Simulation summary

F/a-HfO₂ at 6.7 F atoms nm⁻², Cl atom (bonded to Zr, and to Hf of the surface; one of 2 alike) of intact adsorbed ZrCl4, coverage = 0.84/nm2 | r2SCAN+rVV10 (remark: one small patch, and a learned potential made the glass; the surface is metastable, as it has a lower form; a bond of the surface opens) | bond length Cl-Zr 2.40 Å | bond length Cl-Hf (to the surface) 3.06 Å | height above the adsorbate-free surface's top heavy atom 0.0 Å